DFT results

- Ca2Nd2Sb2O (space group I4/mmm): DFT-r2SCAN heat of formation -1.68 eV per atom
- K2Cd4MnO4(ClO4)(OH)8 (space group P-1): DFT-r2SCAN heat of formation -1.13 eV per atom
- HfZr3Re6Zn2 (space group P3m1, trigonal): DFT-r2SCAN heat of formation -0.40 eV per atom
- CuCrF8 (space group Cmcm, orthorhombic): r²SCAN+U+rVV10 heat of formation -2.02 eV per atom
- ZrPt (space group Cmcm): DFT-r2SCAN heat of formation -1.21 eV per atom; vs experimental value: formation enthalpy -190 kJ/mol, or -0.99 eV/atom
- strontium thioaluminate (space group I422, tetragonal): DFT-r2SCAN heat of formation -1.67 eV per atom
- ZrTa2Ge3 (space group Pbam): DFT-r2SCAN heat of formation -0.41 eV per atom
- Ag2Cu2O(SeO4) (space group P4/mbm): r²SCAN+rVV10 heat of formation -0.34 eV per atom
- RbFeSiO4 (space group I-4): r²SCAN+U heat of formation -2.40 eV per atom
- WNF (space group P4/nmm, tetragonal): DFT-r2SCAN heat of formation -1.16 eV per atom
- Nb3V2Te4 (space group C2/m, monoclinic): DFT-r2SCAN heat of formation -0.47 eV per atom
- ZnScO2 (space group P3m1): DFT-r2SCAN heat of formation -2.73 eV per atom
- Ni2OH2 (space group P1, triclinic): r²SCAN+rVV10 heat of formation -0.59 eV per atom
- BaSnSb2S6 (space group C2/c, monoclinic): r²SCAN+rVV10 heat of formation -0.82 eV per atom
- Mn3Sb8 (space group C2/c, monoclinic): DFT-r2SCAN heat of formation -0.06 eV per atom
- cubic Laves phase PrPt2: DFT-r2SCAN heat of formation -1.12 eV per atom
- RuIrTaSe6 (space group P-1): r²SCAN+rVV10 heat of formation -0.60 eV per atom
- Cu3MoO3 (space group C2/m), no spin: DFT-r2SCAN heat of formation -1.15 eV per atom
- BaV2F12 (space group Fd-3, cubic): r²SCAN0 heat of formation -3.25 eV per atom
- W3S7 (space group C2, monoclinic): r²SCAN+rVV10 heat of formation -0.81 eV per atom
- HgGaF5 (space group C2/c, monoclinic): r²SCAN+rVV10 heat of formation -2.35 eV per atom
- TeSe2 (space group P-3m1, trigonal): r²SCAN+rVV10 heat of formation 0.00 eV per atom
- BiSc2O5 (space group P2_1/c, monoclinic): r²SCAN+rVV10 heat of formation -2.84 eV per atom
- Ca3TiOS4 (space group P-1, triclinic): DFT-r2SCAN heat of formation -2.38 eV per atom
- Ba3O2(O2) (space group C2/m, monoclinic): DFT-r2SCAN heat of formation -2.46 eV per atom
- GaGe3N5 (space group C2/m, monoclinic): DFT-r2SCAN heat of formation -0.20 eV per atom
- V2OCl4 (space group C2/m, monoclinic): HSE06+D3 heat of formation -1.90 eV per atom
- CaNiAu5As3 (space group P2_1/c, monoclinic): DFT-r2SCAN heat of formation -0.31 eV per atom
- ScTa3N6 (space group Pmn2_1, orthorhombic): DFT-r2SCAN heat of formation -1.34 eV per atom
- alpha-PbO2-type manganese difluoride: r²SCAN+U+rVV10 heat of formation -2.94 eV per atom; vs experimental value: MnF2 (P42/mnm): formation enthalpy -190 kcal/mol (298 K)
- WNi3 (space group C2/m, monoclinic): DFT-r2SCAN heat of formation -0.06 eV per atom
- CoNi6Zn (space group Fm-3m): DFT-PBEsol heat of formation -0.06 eV per atom